r2SCAN meta-GGA predicts that As₂BaMg₂O₈ (R-3) has a formation enthalpy of -2.39 eV atom⁻¹.